TM run on Sr2Fe2OS2Br2 [I4/mmm] finished: net magnetic moment = 0.86 μB per atom
WC run on CuV2O6 [P-1], under uniaxial strain of +1% in the [001] direction, other dimensions fixed finished: net magnetic moment = 0.11 μB per atom
DFT-r2SCAN run on Co3PtN [Pm-3m] finished: net magnetic moment = 1.11 μB per atom
vdW-DF2 run on O3-CoO2 finished: net magnetic moment = 0.29 μB per atom